First-principles data

Task: estimate the rMS-RPBEl result for ReNiSn in P-43m.
Answer: DOS within ~0.4 eV of E<sub>F</sub> 0.975 states/eV per atom, spin polarization near the Fermi level 3.34 % and maximum local spin moment 0.395 Bohr magnetons

Task: estimate the vdW-DF3-opt1 result for trigonal Ta<sub>3</sub>WTi<sub>2</sub>C<sub>6</sub> in P-3m1 (+0.5% uniaxial strain along [11-20]).
Answer: computed electronic band gap 0.00 eV

Task: estimate the PET-OMat-S (machine-learned potential) result for tetragonal Ag<sub>5</sub>Ni<sub>4</sub> in I4/mmm (remark: without LO-TO splitting).
Answer: highest Γ-point phonon frequency 249 cm^-1

Q: What does PET-MAD-S 1.6 (machine-learned potential) give for KAuCdS2 in P2/c?
A: The K<sub>0</sub> is 24 GPa.